DFT results

With HISS, we obtain for a regular As-As bond near the interface of Al2O3 on As-terminated GaAs(001) (1.0 Å into the GaAs from interface 1, the upper As-terminated (001) face of GaAs against Al2O3, total charge 0, reaction: As-As + H2O → As-OH + H-As) (remark: one path at one site in one model; an end point may not be fully relaxed; not checked against measurements) a ΔE‡ (forward) of 2.04 eV, a back-reaction barrier, Eb,rev of 0.69 eV and a reaction energy (negative = exothermic) of 1.35 eV.
Calculations on the reaction Ru(acac)2(CO)2 → Ru(acac)(CO)2* + acac* (Ru(acac)2(CO)2 = bis(acetylacetonato)dicarbonylruthenium) on Cu2O(100) with 5.6 bridging OH/nm² (model of native copper oxide) (1.43 nm² cell, gas at 10 Pa) with transition-state theory on rev-vdW-DF2//r2SCAN+rVV10 (remark: this method missed its lab check on sticking probabilities; a lower path may exist; with estimated vibrations) yield a log10 of the surface reaction rate constant relative to the adsorbed state, k in s⁻¹, T = 250 °C of 0.3.